Calculations on Fm-3m ThO2(110) on P63/mmc WS2(0001) with r²SCAN+rVV10 with HSE06 band edges yield a valence-band edge of the film above that of the substrate of -0.609 eV and a conduction-band edge of the film above that of the substrate of 3.92 eV. With r²SCAN+rVV10 with HSE06 band edges, we obtain for KPrO2(0001) with a SnF3(111) overlayer (remark: 4f levels left out) a valence-band edge of the film above that of the substrate of -0.648 eV and a conduction-band edge of the film above that of the substrate of -1.70 eV. With r²SCAN+rVV10 with HSE06 band edges, we obtain for P-3m1 La2O3(0001) on P63/m Si3N4(0001) a valence-band edge of the film above that of the substrate of -2.13 eV and a conduction-band edge of the film above that of the substrate of -2.65 eV. Calculations on rhombohedral Ga2O3(0001) with a TlAgTe(001) overlayer with r²SCAN+rVV10 with HSE06 band edges yield a valence-band edge of the film above that of the substrate of 2.53 eV and a conduction-band edge of the film above that of the substrate of -1.23 eV.